Simulation summary

| compound | symmetry | functional | CIELAB lightness L* | a* coordinate in CIELAB color space | b* (CIELAB color) | CIELAB chroma C* |
|---|---|---|---|---|---|---|
| BaAu9In2 | R-3m, no. 166 | DFT-r2SCAN | 80 | -1 | 2 | 2 |
| ZrNi2Pd | P4/mmm | DFT-r2SCAN | 85 | 0.00 | 3 | 3 |
| Zr3TaN2 | Cmcm, no. 63 | DFT-r2SCAN | 74 | -3 | -2 | 3 |
| Sr6PdPt | R-3, no. 148 | DFT-r2SCAN | 82 | 0.00 | 15 | 15 |
| CaLa2Ga6 | P6/mmm | DFT-r2SCAN | 72 | 2 | -2 | 3 |
| Mo5GeB2 | I4/mcm | DFT-r2SCAN | 78 | 2 | 6 | 7 |
| IrCu3 | R-3m, no. 166 | DFT-r2SCAN | 85 | 0.00 | 5 | 5 |
| Ta2Pd9Au | P4/mmm, no. 123 | DFT-r2SCAN | 83 | 0.00 | 2 | 2 |
| CuAgAu | C2/m | DFT-r2SCAN | 86 | 5 | 13 | 14 |
| Nb3PdC | Cmcm, no. 63 | DFT-r2SCAN | 80 | -2 | 5 | 6 |
| Sc2RhCu | Pmma, no. 51 | DFT-r2SCAN | 73 | 5 | 16 | 17 |
| TbAsSe | Pnma | DFT-r2SCAN | 72 | -1 | 10 | 10 |
| BaNi2Rh | Pmmn, no. 59 | DFT-r2SCAN | 79 | 1 | 3 | 3 |
| MgZnGe | Pnma, no. 62 | DFT-r2SCAN | 81 | 0.00 | -6 | 6 |
| Y6InAl5 | Immm, no. 71 | DFT-r2SCAN | 83 | 0.00 | 1 | 1 |
| Nb6AlSn | Amm2 | DFT-r2SCAN | 79 | 1 | 3 | 3 |
| PaRu3Ga2 | P-3m1, no. 164 | DFT-r2SCAN | 77 | 0.00 | 0.00 | 1 |
| PrAlSi2 | P-3m1 | DFT-r2SCAN | 76 | 1 | 2 | 3 |
| Mg3Pt2Ga3 | Cmcm | DFT-r2SCAN | 87 | -3 | 12 | 13 |
| Pd3RhTe6 | R3 | DFT-r2SCAN | 81 | -2 | 0.00 | 2 |
| SrYAu2Ge2 | P-3m1, no. 164 | DFT-r2SCAN | 76 | -4 | 16 | 17 |
| Hf3Ir7Si4 | C2/m, no. 12 | DFT-r2SCAN | 75 | 0.00 | 1 | 1 |
| HfTiNbPd | P4mm | DFT-r2SCAN | 82 | -1 | 9 | 9 |
| SrNiSn4 | Cmcm, no. 63 | DFT-r2SCAN | 85 | 1 | 2 | 3 |